Computed values

formula	symmetry	system	functional	remark	result
amorphous InGaZnO4 with 6.9 OH per nm²	-	(dimethylamino)trimethylsilane adsorbed, 1.16 nm² cell	optB88-vdW//r²SCAN+rVV10	not checked against measurements; one patch of a glass that a learned potential made; the slab has a lower form	molecular adsorption energy (negative if bound) -1.16 eV
L10 PdZn	P4/mmm	-	rev-vdW-DF2	-	maximum phonon frequency without non-analytical term correction (NAC) 221 cm^-1; zero-point energy 0.026 eV/atom; S_vib at 298 K per mole of formula units 72.9 J/(mol K)
polar orthorhombic (Pca21) ZrO2 with Lu on 6.25% of the cation sites and compensating vacancies on 1.56% of the O sites	-	stress-free, one quasi-random Zr30Lu2O63 cell	r²SCAN+rVV10	-	average Born effective charge of Lu 3.87 e; average Born effective charge of Zr 5.34 e; average Born effective charge of O -2.67 e
aqueous cleavage of the Si-O bond of Si(OH)3-OSO2OH (a cluster model of SiO2 in sulfuric acid) by H3PO4	-	3 further explicit waters, etchant at 1 mol/L, associative path	ωB97M-V/SMD//B3LYP-D4	this method missed its lab check; the change with temperature is unreliable	overall free-energy barrier ΔG‡ (80 °C, largest climb from the reactants or any earlier minimum) 37.1 kJ mol⁻¹; log₁₀(k_TST/s⁻¹) per bond (80 °C, [etchant] = 1 M) 7.4; overall free-energy barrier ΔG‡ (160 °C, largest climb from the reactants or any earlier minimum) 44.6 kJ mol⁻¹; log₁₀(k_TST/s⁻¹) per bond (160 °C, [etchant] = 1 M) 7.6
H interstitial in amorphous In-Zn-O (In:Zn = 1:3)	-	153-atom sample no. 4	DD-PBE0	a learned potential made the glass; the activation energy is too high, to judge by measurements; the highest saddle's energy is only estimated	percolation barrier for migration, referenced to the deepest site, charge +1 1.15 eV
amorphous In-Ga-Zn oxide (In:Ga:Zn = 2:3:1)	-	Ga atom (with a share of the trapped electrons; neighbours O at 1.85, 1.91 and 1.95 Å; nearest metal In at 2.75 Å; 1.55 Å from the defect) at an O vacancy (charge 0; the missing O was bonded to 2 In, 1 Ga and 1 Zn; nearest metals Ga at 1.6 Å, In at 1.7 Å, Zn at 2.1 Å, In at 2.5 Å and In at 3.5 Å)	LAK on r²SCAN geometries	such values missed their lab check; a learned potential made the glass	NQCC C_Q for Ga-71 -14.8 MHz; quadrupolar asymmetry parameter η_Q 0.28
unsupported 8-cation-layer Hf0.5Zr0.5O2 (011) slab cleaved from the monoclinic P21/c phase	-	Hf and Zr in alternate planes, with 3 × (O replaced by 2 F) on each face per 38 Å² cell	r²SCAN+rVV10	not checked against measurements	surface stress along the 5.11 Å cell edge (tensile positive) 0.66 N/m; surface stress f_⊥ (perpendicular to the 5.11 Å cell edge, positive for tension) 0.13 N/m; magnitude of the surface stress f_xy (x along the 5.11 Å cell edge) 1.43 N/m
OH* → H* + O* on Si-terminated NbSi2(10-12)	-	-	RPBE//rev-vdW-DF2	not checked against measurements; the surface itself rearranges	surface reaction energy ΔE, each adsorbate in its own cell -0.47 eV
gas-phase dissociation HfMeF → HfMe + F	-	-	B2GP-PLYP-D3(BJ)//ωB97X-D3(BJ)	not checked against measurements; the spin-orbit correction may lower a closed shell slightly too much	bond dissociation energy at 0 K 6.84 eV
L12 TiRh3	-	-	r²SCAN + Boltzmann transport with electron-phonon scattering	this method missed its lab check on Hall coefficients for a constant mean free path	weak-field ordinary Hall coefficient at 295 K 2.57 ×10⁻¹⁰ m³/C; lattice-scattering-limited Hall mobility at 295 K 22 cm2/V·s
SrTiO3	Pm-3m	cubic perovskite structure, in shear on (001) along [100], other stresses relaxed	DFT-r2SCAN	in r2SCAN the structure is unstable, or nearly so, even before it's strained	normal strain ε_n across the shear plane at γ = 1.4% 0.0 %; normal strain ε_n across the shear plane at γ = 3.5% 0.0 %; normal strain ε_n across the shear plane at γ = 7% 0.2 %; normal strain ε_n across the shear plane at γ = 10.5% 0.4 %; normal strain ε_n across the shear plane at γ = 14% 0.9 %; normal strain ε_n across the shear plane at γ = 17.5% 1.6 %
C-type Y2O3	-	Pt at an interstitial site	r²SCAN with HSE06 band edges	a lower state may be missing; spin-orbit coupling matters here, and is left out; less sure for a partly filled d or f shell; a charge may not be stable; the carriers may be the host's own; the host's gap may be too narrow	charge-state transition level (2-/3-) referenced to the VBM 5.57 eV; charge-state transition level (2-/3-) under the CBM 0.09 eV
wurtzite GaN	P63mc	W-on-Ga substitution, net spin 1 μB at charge +2 and 2 μB at charge +1	DFT-r2SCAN	such values missed their lab check	full width at half maximum of the emission band at 0 K for hole capture at charge +1 0.44 eV
interstitial O at the asymmetric 35.4° grain boundary (1 -4 1)/(-11 -4 5) (Σ27) in bcc W	-	site ranked 2 of 88 from the most stable by a learned potential, 0.78 solute atoms per nm²	DFT-PBEsol	not checked against measurements; the solute changed the boundary's structure	segregation energy relative to the most stable bulk W site (negative = bound) -3.21 eV
CH3C(C)CH2* → CH3C(C)CH* + H* on Ru(10-15)	-	-	rev-vdW-DF2	-	C-H separation at the saddle point for the dissociating bond 1.60 angstrom; TS imaginary mode frequency with a frozen slab (absolute value) 849 cm^-1; net QTAIM charge on the adsorbate in the transition state -0.77 e; ZPE(TS) − ZPE(reactant state) -0.10 eV
bulk crystalline HfF4	C2/c	etch reaction HfF4(s) + pyridine(g) → HfF4(py)(g) (py = pyridine)	ωB97M-V//r²SCAN+rVV10	only r2SCAN+rVV10 has a lab check's verdict	energy of the overall reaction per atom removed 1.58 eV